| crystal | symmetry | method | reflectance at a wavelength of 450 nm [%] | reflectance at a wavelength of 550 nm [%] | reflectance at a wavelength of 633 nm [%] | reflectance at a wavelength of 650 nm [%] |
|---|---|---|---|---|---|---|
| BaZnGe (barium zinc germanide) | P6₃/mmc | DFT (r2SCAN) | 35 | 35 | 48 | 49 |
| AgSnIrS3 | Cmcm | DFT (r2SCAN) | 36 | 41 | 36 | 37 |
| Mg-Ga-Al compound MgGa₂Al | P4/mmm | DFT (r2SCAN) | 87 | 85 | 85 | 86 |
| Mg₂Pt₅GaB₂ (magnesium platinum gallium boride) | P4/mbm | DFT (r2SCAN) | 52 | 56 | 54 | 54 |
| La-Y-Ir compound La₃Y₂Ir₂ | C2/m | DFT (r2SCAN) | 44 | 50 | 54 | 56 |
| Y-Au-Ga compound YAu₂Ga | R3̄m | DFT (r2SCAN) | 36 | 70 | 77 | 78 |
| Ca-Mg-Ir-Sn compound CaMgIrSn | Cmc2₁ | DFT (r2SCAN) | 42 | 44 | 52 | 54 |
| TaPd8Al2 | C2/m | DFT (r2SCAN) | 61 | 57 | 55 | 55 |
| Sr₄SbAs | P4/mmm | r²SCAN+rVV10 | 26 | 19 | 19 | 19 |
| Zr3TiRh2 | P4mm | DFT (r2SCAN) | 55 | 59 | 61 | 61 |
| Hf-Zr-Rh compound HfZrRh | P4/nmm | DFT (r2SCAN) | 52 | 60 | 57 | 57 |
| Ba-Rh-Pt-In compound BaRhPt₂In₄ | R3̄m | DFT (r2SCAN) | 38 | 50 | 56 | 58 |
| Ba₂BiSe₄ (barium bismuth selenide) | Pbam | r²SCAN+rVV10 | 29 | 21 | 19 | 18 |
| Bi₂SbTe₃ | P3̄m1 | r²SCAN+rVV10 | 75 | 72 | 70 | 69 |
| BaSrMgSn | F-43m | DFT (r2SCAN) | 66 | 57 | 52 | 52 |
| Pt-Au-In compound Pt₄AuIn | P2₁/m | DFT (r2SCAN) | 57 | 61 | 66 | 66 |
| Rh2CuZn | Cm | DFT (r2SCAN) | 61 | 64 | 62 | 62 |
| Y-Au-Zn-Al compound Y₂AuZn₄Al₃ | P4̄m2 | DFT (r2SCAN) | 49 | 52 | 51 | 52 |
| Cu-Zn-Ga compound Cu₃Zn₂Ga₈ | P2/m | DFT (r2SCAN) | 77 | 78 | 77 | 77 |
| Ta-Rh-Zn compound Ta₂Rh₉Zn | P4/mmm | DFT (r2SCAN) | 59 | 62 | 62 | 61 |
| Ru-Rh-Ga compound RuRh₆Ga | P4/mmm | DFT (r2SCAN) | 71 | 77 | 78 | 78 |
| Zr-Co-Cu compound ZrCoCu | Cmcm | DFT (r2SCAN) | 61 | 61 | 60 | 60 |
| Ba2SrSn2As4 | C2/m | r²SCAN+rVV10 | 39 | 38 | 38 | 38 |
| La-Pt-Ga compound La₂Pt₂Ga | Cmmm | DFT (r2SCAN) | 43 | 44 | 53 | 54 |